{"compound": "monoclinic HfO2", "space_group": "P2_1/c", "system": "W-vacancy pair (WHf–VO)", "method": "HSE", "total spin moment for q = +4 [Bohr magnetons]": 0, "total spin moment for q = +3 [Bohr magnetons]": 1, "total spin moment for q = +1 [Bohr magnetons]": 1, "total spin moment for q = 0 [Bohr magnetons]": 2, "total spin moment for q = -1 [Bohr magnetons]": 3}